Computed values

According to HSE06, hexagonal CuYP (space group P63/mmc) has a density of states within about 0.4 eV of the Fermi level of 0.372 states/eV per atom.

According to HSE06, the (100) surface of MgZr3N4 (space group I4/mmm) (9.0 Å film) has a density of states within about 0.2 eV of the Fermi level of 0.124 states/eV per atom.

According to HSEsol, a neutral niobium vacancy defect (Va_{Nb}) (14-fold site) in tetragonal Ru4VNb3 (space group P4/mmm) (supercell size: 32 atoms) has a density of states within about 0.4 eV of the Fermi level of 0.535 states/eV per atom.

At the HSE06 level, triclinic ordered Zr0.5Ti1.5Ta3Si4 (space group P1) shows a density of states within about 0.4 eV of the Fermi level of 0.307 states/eV per atom and an energy of mixing from Ti2Ta3Si4 and Zr2Ta3Si4 in the P21/c structure of 2.996 meV/atom.

At the rVV10 level, monoclinic ordered SbSe0.5S1.5 (space group Cm) shows an electron effective mass of 0.31 m_e.

At the r2SCAN level, silicon on the germanium site (Si_{Ge}) in monoclinic Sc3GeTe2 (space group C2/c) (1 out of 6) shows a substitution energy of 0.4 eV.

According to LDA, a neutral sulfur vacancy defect (Vac_{S}) (site 4 of 8) in trigonal SnHfS4 (space group P3m1) (48-site supercell, all Δμ = 0 relative to the elemental phases) (remark: doubtful: it includes the strain energy of another functional's geometry) has a formation energy of 1.8 eV.

At the HSE12s+SOC level, the (110) surface of Sc2IrAg (space group Fm-3m) (6.9 Å film) shows a density of states within about 0.2 eV of the Fermi level of 0.700 states/eV per atom.